formula	system	functional	shortest bond length from Ru to the ligand's carbonyl O [Å]	longest bond length from Ru to the ligand's carbonyl O [Å]	bond length from Ru to water [Å]
aqueous [Ru(C5H7O2)2(H2O)2]⁺	octahedral, doublet, ligand bound by 4 carbonyl O; ligand, in any protonation state: acetylacetonate	B3LYP-D4/C-PCM with no outer waters	1.976	2.006	2.118